Simulation summary

the transition state of the gas-phase protolysis Zr(N(CH3)2)4 + N2H4 → Zr(N(CH3)2)3(NH2NH) + HN(CH3)2 (singlet path) was studied in ωB97X-D3(BJ), where its imaginary frequency magnitude equals 1134 cm^-1 and its Hirshfeld partial charge summed over the first reactant's atoms equals -0.13 e.
the first transition state in the aqueous cleavage of the In-O bond of In(OH)2(H2O)-OZn(OH)(H2O)2 (a cluster model of an oxide of In, Ga, Zn or Sn, such as IGZO or ITO) by HCl (3 further explicit waters, etchant at 1 mol/L, its parts already together, a path on which the metal first binds the new group; at this point: In-Cl forms) was studied in B3LYP-D4/C-PCM, where its imaginary frequency magnitude equals 57 cm^-1, its indium–chlorine separation along the forming bond equals 3.005 Å and its bond angle between the attacking and departing groups equals 76 degrees.
the transition state for conversion of GeH(OH)3 and H2O into Ge(OH)4 and H2 by homogeneous vapor-phase protonolysis (along the singlet reaction coordinate) was studied in ωB97X-D3(BJ), where its imaginary frequency magnitude equals 1364 cm^-1, its r(Ge–H) for the extra bond linking the two reactants equals 1.91 Å, its MBO(Ge–H) for the additional bond between reactants 1 and 2 equals 0.17 and its Hirshfeld partial charge summed over the first reactant's atoms equals 0.02 e.
the gas-phase Sn(CH3)4 + OH → Sn(CH2)(CH3)3 + H2O abstraction transition state (doublet pathway) was studied in ωB97X-D3(BJ), where its imaginary frequency magnitude equals 519 cm^-1, its Hirshfeld partial charge summed over the first reactant's atoms equals 0.09 e and its sum of atomic spin populations over the first reactant equals 0.35.
the transition state for gas-phase ligand exchange between InH2(CH3) and SiH4 to give InH3 and SiH3CH3 (along the singlet reaction coordinate) was studied in ωB97X-D3(BJ), where its imaginary frequency magnitude equals 478 cm^-1, its r(In–Si) for the extra bond linking the two reactants equals 2.81 Å, its MBO(In–Si) for the additional bond between reactants 1 and 2 equals 0.28 and its Hirshfeld partial charge summed over the first reactant's atoms equals 0.08 e.
Within ωB97X-D3(BJ), the transition state for gas-phase ligand exchange between TiBr4 and TiCl4 to give TiBr3Cl and TiBrCl3 (singlet pathway, elementary step 2 of 2) is found to have an imaginary frequency magnitude of 51 cm^-1 and a Hirshfeld partial charge summed over the first reactant's atoms of 0.03 e.
Within ωB97X-D3(BJ), the transition state of the gas-phase protolysis MoCp2Cl2 + CH3OH → Mo(CH3O)CpCl2 + CpH (along the triplet reaction coordinate) is found to have an imaginary frequency magnitude of 1220 cm^-1, a Hirshfeld partial charge summed over the first reactant's atoms of 0.01 e and a sum of atomic spin populations over the first reactant of 1.93.
the transition state for gas-phase ligand exchange between SnH2(CH3)2 and AlH3 to give SnH3(CH3) and AlH2(CH3) (along the singlet reaction coordinate) was studied in ωB97X-D3(BJ), where its imaginary frequency magnitude equals 271 cm^-1, its r(Sn–Al) for the extra bond linking the two reactants equals 2.84 Å, its MBO(Sn–Al) for the additional bond between reactants 1 and 2 equals 0.27 and its Hirshfeld partial charge summed over the first reactant's atoms equals 0.16 e.
Within ωB97X-D3(BJ), the transition state of the gas-phase silylation YCp3 + SiH4 → Y(SiH3)Cp2 + CpH (singlet path) is found to have an imaginary frequency magnitude of 541 cm^-1, a r(Y–H) for the extra bond linking the two reactants of 2.18 Å, a MBO(Y–H) for the additional bond between reactants 1 and 2 of 0.14 and a Hirshfeld partial charge summed over the first reactant's atoms of 0.18 e.
the transition state of the gas-phase protolysis Pt(CH3)(OH)(CO)2 + H2O → Pt(OH)2(CO)2 + CH4 (singlet path) was studied in ωB97X-D3(BJ), where its imaginary frequency magnitude equals 1589 cm^-1 and its Hirshfeld partial charge summed over the first reactant's atoms equals 0.16 e.
the transition state for conversion of InCl2I and HI into InClI2 and HCl by homogeneous vapor-phase protonolysis (along the singlet reaction coordinate) was studied in ωB97X-D3(BJ), where its imaginary frequency magnitude equals 512 cm^-1 and its Hirshfeld partial charge summed over the first reactant's atoms equals -0.12 e.
the transition state of the gas-phase abstraction IrH(CO)4 + Cl → Ir(CO)4 + HCl (doublet path) was studied in ωB97X-D3(BJ), where its imaginary frequency magnitude equals 660 cm^-1, its r(Ir–Cl) for the extra bond linking the two reactants equals 3.00 Å, its MBO(Ir–Cl) for the additional bond between reactants 1 and 2 equals 0.25, its Hirshfeld partial charge summed over the first reactant's atoms equals 0.30 e and its sum of atomic spin populations over the first reactant equals 0.56.